First-principles data

B3LYP-D4/C-PCM predicts that the first transition state in the aqueous acid hydrolysis of the Si-O bond of SiF3-OSi(OH)3 (a cluster model of SiO2) with H3O⁺ (no further explicit waters, etchant at 1 mol/L, associative path; at this point: Si-O forms and H transfer) has a Si-O distance (bond to the leaving group) of 1.693 Å, a magnitude of the imaginary frequency of 141 cm-1, a Si-O distance (forming bond) of 2.441 Å and an angle between the forming bond and the bond to the leaving group of 69 degrees.